Calculated properties

hexagonal Ta2BAs in P63/mmc was studied in DFT-r2SCAN, where its reflectance dip wavelength equals 460 nm and its R_min at the reflectivity dip equals 40 %.